Simulation summary

IrO(Me-amd)* on Ir(111), Me-amd: N,N'-dimethylacetamidinate by rev-vdW-DF2 → minimum Ir-Ir bond length between adsorbate and surface 2.48 Å, shortest N-Ir distance (adsorbate N, surface Ir) 2.07 Å, Ir-N bond length of the adsorbed species 2.06 Å, d_max(C-N) within the adsorbate 1.49 Å, length of the C–C bond in the adsorbed state 1.51 Å, Ir-O bond length of the adsorbed species 1.73 Å